DFT results

Crystal & Symmetry & System & Functional & Remark & Result & measured \\
\hline
CsK2CoO2 & I4/mmm & - & r²SCAN & - & magnetic moment 0.00 Bohr magnetons per atom & - \\
LuSb3O9 & P21/m & - & HSE06 & - & bulk modulus calculated with the HSE06 hybrid functional 159 GPa; HSE06 shear modulus G 94 GPa; modulus of elasticity (HSE06) 235 GPa & - \\
CaAs2P (10-1) & P-1 & - & r2SCAN+rVV10 & - & surface formation energy 0.81 J m⁻² & - \\
La4IrO7 & C2/m & - & r²SCAN & - & ΔH_f -3.16 eV per atom & - \\
Co3N (20-21) & P6_322 & - & r²SCAN & - & surface formation energy 1.83 J m⁻² & - \\
Lu2NiRhO6 & P2_1/c & - & r2SCAN+U & - & crystallographic density D_x 9.25 g/cc; E_compound − E_competing phases 29 meV/atom; density of states at the Fermi level 0.17 per eV per atom & - \\
MgV8O20 & Pm & - & r2SCAN+rVV10 & the magnetic order is undecided & largest atomic magnetic moment 0.40 μ_B; saturation magnetic polarisation J_s 0.07 T; absolute spin polarisation at the Fermi level 100 %; energetic preference for ferromagnetism over the lowest-lying alternative ordering 0.0 meV per magnetic atom & - \\
Pb2TeSe & R-3m & - & r²SCAN & - & ΔH_f -0.58 eV per atom & - \\
Li3BP2O8 & P-1 & (1-10) surface & r²SCAN & - & surface formation energy 0.57 J m⁻² & - \\
TmMn6Sn6 (0001) & P6/mmm & - & r²SCAN & - & surface formation energy 0.83 J m⁻² & - \\
FeSi-type MnSi & - & double counting: fixed, bands: r2scan, kelvin: 300 & r2SCAN+DMFT at 300 K with a fixed double counting & - & proportion of states on the magnetic ions at the poorer edge of the DMFT band gap, defined as 0 if the gap is absent or set by a broad band 0.00 % & - \\
Tc3Ir & P6_3/mmc & - & r²SCAN & - & calculated band gap 0.00 eV & - \\
ilmenite-type MnGeO3 & R-3 & start: HSE06 & DFT (HSE06) & - & E_g (HSE06 starting point for G₀W₀) 3.64 eV & - \\
MgB9N & R-3m & - & r²SCAN & - & crystallographic density D_x 2.60 g/cc; E_compound − E_competing phases -67 meV/atom; cohesive energy E_c 6.09 eV per atom & density 2.57 g/cm³ (trigonal, X-ray density from lattice parameters) \\
α-TeO2 & P4_12_12 & - & r2SCAN+rVV10 & - & magnetic moment 0.00 Bohr magnetons per atom & - \\
NaGeBO4 & I-4 & - & DD-RSH-CAM with spin-orbit coupling & - & calculated band gap 9.16 eV & - \\